{"compound": "the Σ41 (540)[001] symmetric tilt grain boundary in fcc Ag", "method": "r²SCAN", "remark": "a lower structure may exist; may depend on the cell's size", "shortest Ag-Ag distance [Å]": 2.67}